Simulation summary

At the r2SCAN meta-GGA level, In3Al2P2As3 (R3m) (-1% biaxial strain in the (0001) plane) shows a lowest zone-center optical phonon frequency (negative if imaginary) of 36.58 1/cm.
At the HSE06 hybrid DFT level, Heusler Co2MnGa (Fm-3m) (+1.6% uniaxial strain along [110], other dimensions held) (remark: doubtful) shows a lowest zone-center optical phonon frequency (negative if imaginary) of 167.0 1/cm.
According to PET-OMAD-S (machine-learned potential), Cd₃HgS₃Te (R3m) has a lowest zone-center optical phonon frequency (negative if imaginary) of 28.42 1/cm.
According to PET-OMAD-S (machine-learned potential), Zr₄V₂CN₅ (P3m1) has a lowest zone-center optical phonon frequency (negative if imaginary) of 69.63 1/cm.